r2SCAN run on WCr2B4 [Immm] finished: L* (CIELAB colour) = 80, a* (CIELAB colour) = 1, b* = 7, chroma (C*_ab) = 7